DD-r2SCAN gives migration of the cobalt interstitial in Si (path: the lowest for long-range travel, charge 0) (remark: a rival form or path lies close; the same calculation in r2SCAN missed its lab check) a pressure derivative of the migration barrier, dE_m/dP of 4.6 Å³, a strain derivative of the migration barrier for biaxial strain in the (001) plane (tensile positive), minimum over orientations of -51 meV/%, a strain derivative of the migration barrier for biaxial strain in the (001) plane (tensile positive), maximum over orientations of -29 meV/%, a (∂Em/∂ε)_min over orientations, uniaxial stress along [110], tension positive of -31 meV/% and a largest (most positive) strain coefficient of the migration energy among orientations, under uniaxial tension along [110] of -8 meV/%.

r2SCAN predicts that wurtzite-structure ZnO with 25% of its cation sites occupied by Cd ((0001) film, εxx = εyy = +2%, single SQS cell (Zn36Cd12O48)) (remark: not checked against measurements) has an electromechanical coupling factor kt² of 16.8 %.

r2SCAN+rVV10 gives tetragonal (P42/nmc) HfO2 with Al on 12.5% of the cation sites, Ce on 6.25% of the cation sites and compensating vacancies on 3.12% of the O sites (stress-free, one quasi-random Hf26Al4Ce2O62 cell) (remark: the tetragonal cell is distorted, and is tetragonal only on average) a mean atomic charge of Al from Bader analysis of 2.58 e, a mean atomic charge of Hf from Bader analysis of 2.73 e, a mean atomic charge of Ce from Bader analysis of 2.42 e and a mean atomic charge of O from Bader analysis of -1.39 e.

LDA gives polar orthorhombic Hf0.5Zr0.5O2 (space group Pca2_1) with 3.12% of the cations replaced by Al and 3.12% by Ta (zero external stress, one special quasi-random Hf15Zr15AlTaO64 cell, domain-wall-free switching with interchange of the spacer and polar layers) (remark: not checked against measurements) an energy of the polarization-reversed state with respect to the starting state, for a fixed dopant arrangement of -1.5 meV per formula unit and a ferroelectric polarization Ps along c, half of the total reversal 2P_s of 54.6 μC/cm².

r2SCAN with a full core hole gives an O atom (neighbours In at 2.08 Å (which has 5 O), In at 2.13 Å (6 O), In at 2.16 Å (5 O); 2.86 Å from the defect) at an O vacancy (charge 0; the missing O was bonded to 2 In and 2 Zn; nearest metals Zn at 1.6 Å, Zn at 1.9 Å, In at 2.1 Å, In at 2.5 Å and Ga at 3.4 Å) in In-Ga-Zn oxide (amorphous, 2:1:1 metal atomic ratio) (1 eV broadening, energies calibrated against the measured ZnO peak) (remark: not checked against measurements; a learned potential made the glass) a cross section at the 1st of 3 maxima in the O K-edge NEXAFS spectrum of 1.18 Mb, an O K-edge absorption cross section at the 2nd of 3 peaks of 0.63 Mb and a photoabsorption cross-section σ at the 3rd of 3 O K-edge peaks of 0.52 Mb.

ωB97M-V/SMD//B3LYP-D4 predicts that the aqueous cleavage of the Ge-O bond of GeF3-OSiH3 (a cluster model of SiGe's oxide) by H2O2 (keeping its O-O bond) (3 further explicit waters, etchant at 1 mol/L, associative path) (remark: this method missed its lab check; no saddle was found, so a constrained structure stands in for it) has an electronic energy of the first saddle point (Ge–O bond making with H transfer) relative to the separated-reactant asymptote of -22.3 kJ/mol.

r2SCAN gives an O vacancy holding one H (charge 0; as H on metal; the missing O was bonded to 3 Ga; nearest metals Ga at 1.4 Å, Ga at 1.8 Å, Ga at 2.6 Å, Ga at 3.4 Å and Ga at 3.5 Å) in amorphous Ga2O3 (remark: not checked against measurements; a learned potential made the glass; this form is never the stable one in HSE06) a root-mean-square width of the entire electron spin resonance spectrum arising from indium, gallium and hydrogen hyperfine interactions of 87.4 mT, an RMS field spread σB of the whole In, Ga and H EPR hyperfine pattern about its center of gravity (largest single-nucleus contribution excluded) of 14.1 mT and a spin-density participation ratio normalised to a cell of about 180 atoms of 0.033.

r2SCAN predicts that Sc-doped polar orthorhombic (Pca2_1) Hf0.5Zr0.5O2 with Sc on 6.25% of cation sites, compensating vacancies on 1.56% and uncompensated vacancies on 3.12% of the O sites (σ = 0, Hf15Zr15Sc2O61 SQS (one configuration), homogeneous P reversal through Pbcm, O anions traversing the metal planes) (remark: not checked against measurements) has a ΔEsw (switching barrier) of 160.3 meV per formula unit, an energy of the polarization-reversed state with respect to the starting state, for a fixed dopant arrangement of 16.5 meV per formula unit and a ferroelectric polarization Ps along c, half of the total reversal 2P_s of 67.8 μC/cm².

PBEsol on r2SCAN+rVV10 geometries gives Al in place of Hf paired with a vacancy of O at the 180° domain wall on (010) in polar orthorhombic (Pca21) Hf0.5Zr0.5O2 (with the tetragonal pattern reversed and the polar layers in register, which is locally Pbca, cations ordered in planes that alternate along c, charge +1, defect at (0, 0, 0) and (-0.25, -0.25, -0.25) of the non-polar parent's cell, 3-fold O site, one defect per 53 Å² of wall) (remark: not checked against measurements; the defect partly reverses its neighbours; the defect changes its form as the wall passes; the defect's form is only metastable; uncorrected for its images' field, which can attract the wall) an abs(ΔE) between the two domains of 0.255 eV.

r2SCAN-D4//PBE0-D3(BJ) gives the gas-phase reaction Fe(CO)4(PMe3) → Fe(CO)4 + PMe3 (remark: this method missed its lab check; a ground state's spin is unsure) an enthalpy of bond dissociation at 298 K of 226.4 kJ/mol.

HSE06 on r2SCAN geometries predicts that a Zn atom (bonded to 4 O; 3.99 Å from the defect) at interstitial H (charge +1; as a hydroxyl; nearest metals Ga at 2.3 Å, Zn at 2.5 Å, In at 2.5 Å, Ga at 2.6 Å and Zn at 2.9 Å) in In-Ga-Zn oxide (amorphous, 2:1:2 metal atomic ratio) (remark: such values missed their lab check; a learned potential made the glass) has a QCC C_Q for Zn-67 of 9.8 MHz.

r2SCAN+rVV10 predicts that one CO molecule in hydrogenated amorphous silicon carbonitride (SiCN:H) with 39% H (modelled as Si36N22C28H54) (at one cell's bottleneck, in a ring of 12 Si, 5 C and 7 N atoms, centred 1.38 Å from the nearest atom of the undisturbed glass, closest contact C to H 2.02 Å, at the transition state) (remark: the glass is a bond-switching model; for the intact gas, which may also react with the glass) has a highest harmonic frequency from the guest-only partial Hessian of 2140 1/cm, a 2nd largest harmonic wavenumber of the guest species with the host immobilized of 290 1/cm, a 3rd highest guest harmonic frequency in the frozen-host approximation of 230 1/cm, an ω_harm of the guest (4th highest mode, fixed host) of 200 1/cm and an ω_harm of the guest (5th highest mode, fixed host) of 180 1/cm.

HSE06 on r2SCAN+rVV10 geometries gives monoclinic (P21/c) HfO2 with La on 6.25% of the cation sites and F on 3.12% of the anion sites (stress-free, one quasi-random Hf30La2O62F2 cell) (remark: not checked against measurements) a total energy difference with respect to the polar Pca2_1 polymorph of -52.2 meV per formula unit.

ωB97M-V/SMD//B3LYP-D4 predicts that Si–N bond cleavage in Si(NH2)2(OH)-NH2 (silicon nitride cluster model) via acid hydrolysis with aqueous H3O⁺ (associative pathway, 3 additional explicit waters, etchant concentration 1 mol/L) (remark: this method missed its lab check; the change with temperature is unreliable; ωB97M-V's Si-N barriers are far below those from measured etch rates) has a free energy of activation ΔG_act (80 °C, max. rise from reactants or any prior minimum) of 32.6 kJ/mol, a lg(k/s⁻¹) per bond from Eyring theory at 80 °C and c(etchant) = 1 mol/L of 8.0, a free energy of activation ΔG_act (160 °C, max. rise from reactants or any prior minimum) of 31.3 kJ/mol and a lg(k/s⁻¹) per bond from Eyring theory at 160 °C and c(etchant) = 1 mol/L of 9.2.

RPBE//rev-vdW-DF2 predicts that the reaction Ir(EtCp)(cod)* → Ir(cyclo[CCH2CH2CHCHCH2CH2CH])(EtCp)* + H* on Ir(111) (cod: 1,5-cyclooctadiene) (remark: this method puts whole depositions too far uphill) has a surface reaction energy ΔE, each adsorbate in its own cell of -0.90 eV.

r2SCAN+rVV10 predicts that the etch step *ReBr + *Br → ReBr2(g) (the Re is an adatom, and takes Br from the terrace) on Re(0001) with 1.0 Br per nm² on its terrace (1.05 nm² cell) has a Bader charge of the reacting Br atom at the transition state of -0.46 e.